Compound; Case; Theory; Al-Br distance (bond that the reaction forms) [Å]; Al-Br Mayer bond order (bond that the reaction forms)
reactant complex of the gas-phase ligand exchange TaBr5 + Al(N(CH3)2)3 → Ta(N(CH3)2)Br4 + Al(N(CH3)2)2Br; singlet; ωB97X-D3(BJ); 2.80; 0.27
post-reaction complex of the ligand exchange BBr3 + Al(C2H5)3 → BBr2CH2CH3 + Al(C2H5)2Br in the gas phase; singlet; ωB97X-D3(BJ); 2.45; 0.61
the product complex of the gas-phase ligand exchange WBr5 + AlH(CH3)2 → WHBr4 + Al(CH3)2Br; doublet; ωB97X-D3(BJ); 2.45; 0.59